First-principles data

When the Hf$_2$ZrC$_2$N (11$\bar{2}$0) surface in P3m1 (9.8 Å film) is calculated with PBEsol, the density of states within about 0.2 eV of the Fermi level is 0.317 states/eV per atom.
When MgCd4SeTe4 in Cm is calculated with HSE06, the shortest distance between two atoms is 2.673 Å.